cubic boron arsenide [F-43m], Al_i, in the q = +1 charge state | HSE06 (remark: rough, as its electronic state depends on the k-points) | nearest-neighbor Al–B distance (4 B atoms) 2.11 Å | nearest-neighbor Al–As distance (6 As atoms) 2.52 Å